Computed values

Co2NiCu3 (P3m1), Ga substituting for Ni (next to 6 Cu and 6 Ni), 25% Ga
functional: OFR2
density of electronic states g(E) within roughly 0.4 eV on either side of the Fermi level: 0.753 states/eV per atom
degree of spin polarisation around E_F: -52.16 %
total spin magnetic moment of the cell: 14.64 μ_B
largest single-site spin moment (m_max): 1.694 μ_B

NaK2H3Cl6 (C2/m, no. 12)
functional: DFT-PBEsol
mean atomic volume: 27.6 Å^3/atom

intermetallic Ti4Nb4Ir (I4/mmm, no. 139)
functional: DFT-r2SCAN
unit cell dimension a: 9.761 angstrom
c: 3.184 angstrom
density: 8.267 g/cc
average nearest-neighbor distance: 2.743 angstrom
separation of the closest pair of atoms: 2.707 angstrom

zirconium aluminum carbide Zr3AlC (Cmcm, no. 63), Hf_Zr center (15-fold site), sublattice concentration 1/18
functional: BEEF-vdW
density of electronic states g(E) within roughly 0.4 eV on either side of the Fermi level: 0.707 states/eV per atom

intermetallic Ba3Pd7In2 (C2/m, no. 12), (100) facet, 4.7 Å thick film
functional: PET-MAD-S 1.6 (machine-learned potential)
surface formation energy: 0.87 J/m^2

Ag2Al (P4/nmm), Pt substituting for Ag (next to 12 Ag), 1 in 16
functional: r²SCAN+SOC
remark: doubtful
density of electronic states g(E) within roughly 0.4 eV on either side of the Fermi level: 0.359 states/eV per atom

purple plague (AuAl2), Ni_Al center, sublattice concentration 1/16
functional: rSCAN
remark: doubtful: it includes the strain energy of another functional's geometry
substitution energy: 1.40 eV

zirconium tetrafluoride (P21/c, no. 14), (001) facet, 11.5 Å thick film
functional: DFT-r2SCAN
ionization potential (IP): 10.47 eV

Hf2NbC3 (I4/mmm)
functional: DFT (LDA)
density of electronic states g(E) within roughly 0.2 eV on either side of the Fermi level: 0.246 states/eV per atom

Cd3ZnSe2Te2 (Pmm2), Ga substituting for Cd (site 1 of 3), 1 in 12
functional: DFT-PBEsol
substitution energy: 0.81 eV

intermetallic ScCu2Ga3 (P6/mmm, no. 191)
functional: LDA (VWN)
theoretical energy band gap: 0.00 eV

cobalt phosphosulfide (P21/c, no. 14), (110) facet, 11.3 Å thick film
functional: DFT-HSE06
E_vac − E_CBM: 4.74 eV